rev-vdW-DF2 predicts that PdGeSe4 (P2/m) (+2% biaxial strain in the (100) plane) has an atomic volume of 22.6 Å^3/atom.

PET-MAD-S 1.6 (machine-learned potential) predicts that Hf6GeAs2 (P3) has an atomic volume of 19.2 Å^3/atom.

WC predicts that KCuH3 (I4/mmm) has an atomic volume of 11.1 Å^3/atom.

r²SCAN predicts that PbGe2SSe2 (Imm2) (at 6 GPa) has an atomic volume of 22.1 Å^3/atom.

GGA-PBEsol predicts that La3Au2Si4 (C2/m) has an atomic volume of 22.1 Å^3/atom.

HSE gives La3Pd4Cu4 (Immm) an atomic volume of 19.9 Å^3/atom.

GGA-PBEsol predicts that Hf2NbSn (Cmcm) has an atomic volume of 20.0 Å^3/atom.

BEEF-vdW gives KGaSnS4 (I-4) an atomic volume of 29.8 Å^3/atom.